r2SCAN+U predicts that Mg2VWO6 (P1) has a ΔH_f of -2.59 eV per atom.
r2SCAN gives hexagonal As4Co6Ni (P-6m2, no. 187) a ΔH_f of -0.04 eV per atom.
r2SCAN+rVV10 gives trigonal I6Li2Sn (P-31m, no. 162) a ΔH_f of -0.82 eV per atom.
r2SCAN gives orthorhombic Ga2Y3Zn3 (Cmcm, no. 63) a ΔH_f of -0.57 eV per atom.
r2SCAN gives orthorhombic CaPd2Zn10 (Fmmm, no. 69) a ΔH_f of -0.29 eV per atom.
r2SCAN predicts that CaVO(AsO4) (P21) has a ΔH_f of -2.36 eV per atom.
r2SCAN+rVV10 predicts that monoclinic C14H15BrN2O (P2_1, no. 4) has a ΔH_f of -0.02 eV per atom.
r2SCAN predicts that monoclinic As2MnNiZr4 (Pm, no. 6) has a ΔH_f of -0.81 eV per atom.
r2SCAN predicts that Mg2InGa6 (Immm) has a ΔH_f of -0.06 eV per atom.
r2SCAN+rVV10 gives triclinic F8OsPb2 (P-1, no. 2) a ΔH_f of -2.30 eV per atom.
r2SCAN predicts that cubic AlCrRh2 (Fm-3m, no. 225) has a ΔH_f of -0.65 eV per atom.
r2SCAN+rVV10 predicts that trigonal Bi3Br7O (P3m1, no. 156) has a ΔH_f of -0.86 eV per atom.